compound; symmetry; case; functional; remark; result
amorphous In-Ga-Zn oxide (In:Ga:Zn = 3:1:2); -; "O atom (bonded to 1 In, 1 Ga and 1 Zn; 3.69 Å from the defect) at an O vacancy (charge 0; the missing O was bonded to 3 In; nearest metals In at 1.3 Å, In at 1.9 Å, In at 2.6 Å, In at 3.6 Å and Zn at 3.8 Å)"; LAK on r²SCAN geometries; "such values missed their lab check; a learned potential made the glass"; NQCC C_Q for ¹⁷O -4.17 MHz
decomposition of adsorbed Ir(cyclo[C(CHCH3)CHCHCHCH])(1,3-cyclohexadiene) to adsorbed Ir(1,3-cyclohexadiene) and adsorbed cyclo[C(CHCH3)CHCHCHCH] on the (211) surface of iridium; -; chd: 1,3-cyclohexadiene; r²SCAN+rVV10//rev-vdW-DF2; "the same calculation in rev-vdW-DF2 missed its lab check; an earlier saddle may be higher; no saddle, and the path may rise further"; proposed-path barrier height above the adsorbed initial state 0.17 eV
gaseous RuO2(OH); -; name: hydroxodioxoruthenium; ωB97M-V//ωB97X-D3(BJ); not checked against measurements; "adiabatic ionization energy 10.14 eV; vertical first electron affinity 2.53 eV; EA_ad 2.93 eV; anion VDE 3.17 eV"
amorphous Si40O70 (SiOₓ, x = 1.75); -; reaction Si-Si + HF → Si-F + H-Si of one molecule with one Si-Si bond, scission of a representative 2.38 Å Si–Si bond, attacked end attached to 3 O and 1 Si, leaving end to 3 O and 1 Si at 109°, 110° and 117° relative to the scissile bond; transition-state theory on r²SCAN+rVV10; "not checked against measurements; the glass is a bond-switching model; other bonds change too; no tunnelling or back reaction"; "log10 prefactor (s⁻¹, incl. ZPE term, 25 °C) 13.6; log10 rate coefficient (s⁻¹, molecule already at the bond, 400 °C) -1.1; log10 of the rate in s⁻¹, normalized per bond, at the equilibrium gas loading for 1 bar and 400 °C -5.0; log10 prefactor (s⁻¹, incl. ZPE term, 400 °C) 12.6; log10 rate coefficient (s⁻¹, molecule already at the bond, 900 °C) 4.4; log10 of the rate in s⁻¹, normalized per bond, at the equilibrium gas loading for 1 bar and 900 °C -0.4"
ring-opening reaction of cyclo[C(CH2CH3)(O)CHCHCHCH]* to adsorbed CH3CH2C(O)CHCHCHCH over Ru(0001); -; -; r²SCAN+rVV10//rev-vdW-DF2; the same calculation in rev-vdW-DF2 missed its lab check; activation energy from the adsorbed reactant 0.57 eV
Cl interstitial in amorphous InGaZnO4; -; site where it relaxes to chloride at q = -1, with a Cl–In bond of 2.64 Å and a Cl–Zn bond of 2.64 Å, Fermi level at the CBM, referenced to ½Cl2; r²SCAN; "a learned potential made the glass; not checked against measurements; one site in one model"; E_f (q = -1) -1.65 eV
Li dissolved interstitially in a-SiCN:H with 21% H; -; q = 0, average of the lowest-energy sites of the cells; HSE06 on r²SCAN geometries; "not checked against measurements; the glass is a bond-switching model; the guest binds to a flaw of the glass in some cells; the glass settled further in some cells; charge or spin leaves the guest in some cells"; E_sol (ref. free Li atom) -2.64 eV
CH2NH2* → CH2* + NH2* on the Si-terminated C49-TiSi2(021) surface (a < c < b); -; -; harmonic transition-state theory on RPBE//rev-vdW-DF2; -; "log10 of the rate constant of the forward reaction in s⁻¹ at 200 °C -2.9; log10 of the rate constant of the forward reaction in s⁻¹ at 300 °C -0.1; log10 of the rate constant of the forward reaction in s⁻¹ at 400 °C 1.9; log10 k_b (s⁻¹ per site, unit coverages) at 300 °C -7.7"
gaseous B(vinyl)2⁻; -; triplet, anion of: divinylboron; r²SCAN-D4//ωB97X-D3(BJ); the singlet is spin-contaminated, so the true gap is probably about twice this; singlet–triplet splitting ΔE_ST (singlet minus triplet, no ZPE) 0.08 eV
adsorbed BCl3 on Co(0001); -; -; rev-vdW-DF2; this method missed its lab check on binding energies; "ΔG_ads (harmonic approximation, 200 °C, 10 Pa) -0.10 eV; ΔG_ads (harmonic approximation, 300 °C, 10 Pa) 0.14 eV; ΔG_ads (harmonic approximation, 400 °C, 10 Pa) 0.38 eV"
dissociation of adsorbed SiI2 into SiI* and I* on Si-terminated Mo3Si(110); -; -; optB88-vdW//rev-vdW-DF2; "the same calculation in rev-vdW-DF2 missed its lab check; no saddle, and the path may rise further; the top lies below the separated reactants or products"; "proposed-path barrier height above the adsorbed initial state 0.02 eV; peak energy of the proposed reaction pathway with respect to the gaseous reactant -2.88 eV"
two-atom system of uncharged H and K in free space; -; lowest-lying state found, measured from the free-atom dissociation limit; scalar-relativistic r²SCAN; not checked against measurements; "interaction potential at an internuclear distance of 0.05 Å 3925.0 eV; interaction potential at an internuclear distance of 0.07 Å 2516.0 eV; interaction potential at an internuclear distance of 0.1 Å 1507.9 eV; interaction potential at an internuclear distance of 0.125 Å 1068.5 eV; interaction potential at an internuclear distance of 0.15 Å 796.7 eV; interaction potential at an internuclear distance of 0.2 Å 493.6 eV"
wurtzite cadmium(II) sulfide; -; interstitial Al, under the most favourable growth conditions for the dopant, Δμ_Al = -0.9 eV relative to the elemental phase; r²SCAN+rVV10 with HSE06 band edges + a hydrogenic model with r²SCAN's band mass; "a lower state may be missing; not checked against measurements"; formation energy (charge 0, Fermi level at VBM) 2.97 eV
α-cristobalite SiO2(101) slab with single (Q3) silanols at a coverage of 4.9 nm⁻²; -; "Zr atom (in C9H17N2Zr; bonded to 2 N and 5 C, and to O of the surface) of the adsorbed product of the step O-H* + ZrCp(NMe2)3 → O-Zr(C5H5)(NMe2)2* + HNMe2, coverage = 0.61/nm2"; PBEsol ΔSCF on r²SCAN+rVV10 geometries; "not checked against measurements; the product may have lower forms; less sure for a transition metal in a compound"; core-level Zr 3d5/2 binding-energy shift (relative to Zr bonded to 3 N and 5 C in gaseous ZrCp(NMe2)3) 0.93 eV
ligand-exchange pathway from TaCl5 + Al(C2H5)3 to Ta(C2H5)Cl4 + Al(C2H5)2Cl in the gas phase; -; -; ωB97X-D3(BJ); -; "relative entropy ΔS of the singlet TS in step 2 of 2 at 298 K and 1 bar (separated reactants as zero) -206.3 J/(mol K); zero-point part of the activation enthalpy with respect to the separated reactants in step 2 of the 2-step singlet mechanism 8.5 kJ/mol"
an isolated pair of neutral Ni and Bi atoms; -; lowest electronic state found, head-on collision, by centre-of-mass energy; scalar-relativistic r²SCAN; not checked against measurements; "r_min(E = 1000 eV) 0.671 Å; r_min(E = 3000 eV) 0.4931 Å"
indium(III) antimonide; F-43m; 1/6[11-2](111) slip, glide-set plane, 2% in-plane biaxial tension; r²SCAN; -; magnitude of the slip vector 2.730 Å
reaction Rh(C2H4)2(acac)(g) → Rh(s) + 17/4 C(s) + CO2(g) + 15/4 CH4(g); -; acac: acetylacetonate; r²SCAN+rVV10//rev-vdW-DF2; this method missed its lab check, putting depositions too far uphill; "electronic energy of reaction -3.89 eV; Gibbs free energy of reaction at 200 °C and 1 bar partial pressure of each gas -6.33 eV; Gibbs free energy of reaction at 300 °C and 1 bar partial pressure of each gas -6.79 eV; Gibbs free energy of reaction at 400 °C and 1 bar partial pressure of each gas -7.23 eV"
amorphous In-Ga-Zn-O (In:Ga:Zn = 1:3:2); -; "Ga atom (bonded to 4 O; 3.58 Å from the defect) at an O vacancy holding two H (charge 0; as two H on metals; the missing O was bonded to 2 Ga and 1 Zn; nearest metals Ga at 1.7 Å, Zn at 2.0 Å, Ga at 2.0 Å, Ga at 3.1 Å and In at 3.4 Å)"; r²SCAN; "not checked against measurements; a learned potential made the glass; with the core hole its sign may differ"; "ΔE_B(Ga 1s, initial state) with respect to the pristine-film Ga average 0.22 eV; change in the atom's initial-state Ga 1s binding energy on introducing the defect -0.03 eV"
MoP; P-6m2; free-standing 0.48 nm diameter [0001] nanowire, 4 atoms per repeat, as Mo2P2, 300 K, current along the wire; PBEsol + non-self-consistent spin-orbit coupling on rescaled r²SCAN geometries; "not checked against measurements; partly reconstructed from the ideal cut; gapped, so only thermal carriers conduct and the value is very unsure"; "conductance in the ballistic limit 0.0040 G₀; ballistic electrical conductance divided by cross-section area 0.0017 ×10¹⁵ S/m²; specific ballistic conductance (G/A) divided by its bulk value 0.0023; electrical conductivity normalized to the bulk value for the same constant relaxation time 0.0007"
gas-phase dissociative ionization e⁻ + Ni(CO)2(SMe2) → Ni(CO)2 + Me2S⁺ + 2 e⁻; -; -; r²SCAN-D4//ωB97X-D3(BJ); not checked against measurements; thermochemical threshold at 0 K 9.74 eV
amorphous In-Ga-O with In:Ga = 2:1; -; "Ga atom (bonded to 5 O; 3.77 Å from the defect) at interstitial H (charge -1; as H on metal; nearest metals Ga at 1.8 Å, In at 1.8 Å, In at 2.9 Å, Ga at 3.0 Å and Ga at 3.3 Å)"; r²SCAN; "such values missed their lab check; a learned potential made the glass; usually not the lowest form at this charge"; "⁷¹Ga quadrupolar coupling constant C_Q -23.4 MHz; η_Q 0.14"
Sc:Hf0.5Zr0.5O2 in the non-polar Pbcn phase, with Sc on 6.25% of cation sites and compensating V_O on 1.56% of O sites; -; fully relaxed Hf15Zr15Sc2O63 supercell, one special quasi-random structure; r²SCAN+rVV10; not checked against measurements; computed E_gap (counting any defect levels) 4.18 eV
gaseous Ir(PMe3); -; name: (trimethylphosphine)iridium; B2GP-PLYP-D3(BJ)//ωB97X-D3(BJ); "not checked against measurements; a ground state's spin is unsure; more diffuse functions might bind the anion more; the ion is at best metastable"; "EA_ad 0.37 eV; anion VDE 0.42 eV"